Calculated properties

C-decorated Σ9 (221)[11̄0] symmetric tilt grain boundary in fcc Rh, 1.15 solute atoms per nm² by RPBE (remark: the same calculation in r2SCAN missed its lab check) -> segregation energy from its most stable site in bulk Rh (negative if bound) (most stable site) -0.50 eV